a reaction intermediate of Co(CH₂CHCH₂)(CO)₃ + AlCl₃ → CoCl(CO)₃ + Al(CH₂CHCH₂)Cl₂ (ligand exchange, gas phase) (singlet state, old and new bonds both present) was studied in ωB97X-D3(BJ), where its entropy at 298 K and 1 bar relative to the separated reactants equals -166.8 J/(mol K) and its total Hirshfeld charge on the first reactant's atoms equals 0.23 e.

the gas-phase dissociation RuO2F⁻ → RuO2⁻ + F was studied in ωB97M-V//ωB97X-D3(BJ) (remark: not checked against measurements), where its dissociation energy at 0 K equals 4.81 eV.